DFT results

O_i near the a-Al2O3/bixbyite In2O3(001) interface, 0.0 Å into the amorphous Al2O3 from interface 2, bonded to 1 Al + 1 In + 1 O at charge +2, bonded to 4 In at charge -2 by HISS (remark: one site in one model; a metastable level in HSE06; the same calculation in HSE06 missed its lab check) -> +1/0 transition level above the VBM of bixbyite In2O3 1.42 eV
otherwise uncovered AlAs(110), reaction H* + H* → H2(g) (recombinative desorption) at two top atoms that face each other across a trough (Al-H and As-H), 1.36 nm² cell by HSE06-D3(BJ)//r2SCAN+rVV10 (remark: its k-points omit Γ, so the gap may be too wide) -> computed thin-slab band gap with surface states for the starting surface 2.13 eV, slab HOMO energy vs. vacuum before reaction -5.89 eV, pre-reaction slab LUMO (vs. vacuum) -3.75 eV, computed band gap Eg of the thin slab with surface states at the transition-state geometry 2.09 eV, computed energy gap of the reacted thin slab including surface states once any gaseous product has left 2.20 eV, slab HOMO energy vs. vacuum after reaction (any gas-phase product removed) -6.00 eV